Simulation summary

B + Ba system (two neutral atoms in free space), most stable electronic state found, E = 0 for the dissociated atoms by scalar-relativistic CCSD(T) (remark: not checked against measurements) -> V(r = 0.15 Å) 9156.3 eV, V(r = 0.2 Å) 5311.6 eV, V(r = 0.25 Å) 3297.1 eV, V(r = 0.3 Å) 2174.8 eV, V(r = 0.35 Å) 1517.0 eV, V(r = 0.4 Å) 1103.4 eV
a free-standing (11-20) film of 4 cation layers cut from hexagonal (P-3m1) La2O3, indexed on a 3.9 × 3.9 × 6.1 Å cell, bare by HSE06 on r²SCAN+rVV10 geometries (remark: not checked against measurements; the k-mesh can miss a band edge) -> ionization energy averaged over both surfaces 4.71 eV, electron affinity E_vac − EC (avg. of both sides) 0.91 eV, calculated VBM–CBM gap (counting any surface states) 3.81 eV
amorphous HfO2 with 6.7 OH per nm², reaction Hf(NMe2)4 → HfC8H24N4(H)* (in which the surface's O-H bond parts, with what it took from the surface in brackets; Hf(NMe2)4 = tetrakis(dimethylamido)hafnium) at a full inhibitor layer of aniline (bound by aniline + OH* → C6H6N* + H2O; 4.2 per nm²), less one molecule per cell,, 1.19 nm² cell, gas at 10 Pa by transition-state theory on optB88-vdW//r²SCAN+rVV10 (remark: not checked against measurements; from a constrained structure, not a true saddle; one patch of a glass that a learned potential made; the product can fall back, so it assumes a further step that takes 1 s; with estimated vibrations) -> log10 of the site-normalized net reaction rate in s⁻¹ at 150 °C, with competing channels neglected -4.7, log10 of the site-normalized net reaction rate in s⁻¹ at 250 °C, with competing channels neglected -7.8, log10 of the site-normalized net reaction rate in s⁻¹ at 350 °C, with competing channels neglected -9.9
monoclinic ZrO2, space group P21/c, doped with gadolinium (6.25% of cation sites) and containing 1.56% compensating oxygen vacancies, on a (111) polar-phase template at +1% epitaxial strain, in its own energetically favored orientation, one Zr30Gd2O63 quasirandom configuration by r²SCAN+rVV10 -> volumetric mass density 6.195 g/cm^3, effective polar-mode frequency 335 cm^-1
5-layer stack of MoS2 in AbA BcB CbC BcB AbA stacking, stacking sequence read from the bottom up, capital letters denote anions by optB86b-vdW (remark: not checked against measurements) -> Δz between the facing atomic planes of layers 1 and 2 (bottom layer = 1) 3.038 Å, Δz between the facing atomic planes of layers 2 and 3 (bottom layer = 1) 3.058 Å, Δz between the facing atomic planes of layers 3 and 4 (bottom layer = 1) 3.058 Å, Δz between the facing atomic planes of layers 4 and 5 (bottom layer = 1) 3.038 Å
junction of (110)-oriented bcc molybdenum with (001)-oriented C49-phase HfSi2, lower crystal first, 12:3 ratio of surface cells, max. strain 2.9%, 17° between close-packed directions of adjacent crystals by DFT (PBEsol) (remark: the same calculation in r2SCAN missed its lab check; an idealized interface) -> Wa for HfSi2 over Mo 3.89 J/m^2
wurtzite beryllium oxide (P63mc), C_Be defect by r2SCAN meta-GGA -> Bader charge on C for defect charge state q = +2 1.99 e, Bader charge on C for defect charge state q = 0 0.78 e, Bader charge on C for defect charge state q = -2 -0.33 e, Bader charge on C for defect charge state q = -3 -1.08 e, Bader charge on C for defect charge state q = -4 -1.83 e
α-cristobalite SiO2(101) with 4.9 single silanols per nm², surface O atom (bonded to H and Si, and to Hf of the adsorbate; 0.2 Å below the adsorbate-free surface's top heavy atom) beside the adsorbed product of the step B-O-H* + Hf(NMe2)4 → B-O-Hf(NMe2)3* + HNMe2 (earlier: BCl3 binds at O-H and loses Cl as HCl, then H2O replaces the grafted group's Cl with OH, releasing HCl (twice)), coverage 0.61 per nm² by r²SCAN on r²SCAN+rVV10 geometries (remark: the product may have lower forms) -> initial-state Bader charge of O (no core hole) -1.49 e, final-state Bader charge of O, including the core-hole charge -1.09 e
pristine Cu2O(111) surface, reaction Cu* + NbF5(g) → [1 Nb in Cu's place, with 4 F adsorbed]* + CuF(g) at a top Cu atom (originally bonded to 1 O), 1.24 nm² supercell by HSE06-D3(BJ)//r²SCAN+rVV10 (remark: not checked against measurements; another spin state is close in energy; its electronic state is in doubt; the new atom lies far from the old one's site) -> ΔE_rxn of the conversion 1.82 eV
amorphous TiO2 with 4.1 OH per nm², reaction O-[C6H11]* + Hf(NMe2)4 → O-Hf(NMe2)3* + [C6H11]NMe2 (Hf(NMe2)4 = tetrakis(dimethylamido)hafnium) at a full inhibitor layer of 3-hexyne (bound by hexyne + H* → C6H11*; 2.7 per nm²), less one molecule per cell,, 1.46 nm² cell by r²SCAN+rVV10 (remark: one patch of a glass that a learned potential made) -> reacting C-N distance at the transition state 2.10 Å, reacting Hf-O distance at the transition state 2.27 Å, reacting C-O distance at the transition state 1.39 Å, reacting Hf-N distance at the transition state 2.28 Å
CH3O on Al-terminated θ-CuAl2(001) by rev-vdW-DF2 -> net charge of the adsorbed species by Bader analysis -0.97 e, adsorption-induced work function change at a coverage of one adsorbate per 1.46 nm² -0.36 eV, largest harmonic frequency of the adsorbed species 3024 cm^-1
reaction Ru(cod)(CO)3* + O* → Ru(cod)(CO)2* + CO2* on Ru(0001), cod: 1,5-cyclooctadiene by harmonic transition-state theory on rev-vdW-DF2 (remark: this method missed its lab check on barriers; only an estimate, as no saddle converged) -> log10 of the backward rate constant in site⁻¹ s⁻¹ at 300 °C and unit coverages 4.9